DFT results

When P4/nmm AgLaOS(001) on P63/mmc MoSe2(0001), fit 2 is calculated with r²SCAN+rVV10, the work of separation is 0.642 J/m², the shortest distance across is 2.57 Å and the interface dipole is -0.00660 eV.
When orthorhombic Fe3Al2Si4(010) deposited on orthorhombic Ti3B4(001) is calculated with r²SCAN+rVV10, the work of separation is 3.03 J/m², the shortest distance across is 2.03 Å and the contact potential is 0.198 eV.
We ran r²SCAN+rVV10 on cubic GaSb(110) deposited on tetragonal MgH2(100) and found that its work of separation is 0.608 J/m², its shortest distance across is 1.73 Å and its interface dipole is 0.420 eV.
When cubic LaCd(111) deposited on orthorhombic BiVO4(010) is calculated with r²SCAN+rVV10 (remark: this method failed a lab check: work of separation), the work of separation is 1.74 J/m².
When the SrThBr6 homobilayer is calculated with r²SCAN+rVV10, the work of separation is 0.440 J/m², the shear stiffness is 57.6 GPa/nm and the gap between the layers' outermost nuclei is 1.20 Å.
We ran r²SCAN+rVV10 on a CuAu(101)/rhombohedral trifluoride-structured AlF3(10−10) stack (remark: this method failed a lab check: a work of adhesion's change between two substrates) and found that its work of separation is 0.270 J/m², its work of adhesion (at most twice the metal's surface energy) is 0.266 J/m² and its contact angle is 144 degrees.
We ran r²SCAN+rVV10 on cubic SrN2O6(110) deposited on tetragonal CuGaSe2(110) and found that its work of separation is 0.289 J/m², its shortest distance across is 2.15 Å and its interface dipole is -0.662 eV.
We ran r²SCAN+rVV10 on cubic Mg2Ge(110) deposited on cubic Ge(110), coincidence cell 3 and found that its work of separation is 1.57 J/m², its shortest distance across is 2.47 Å and its interface dipole is -0.719 eV.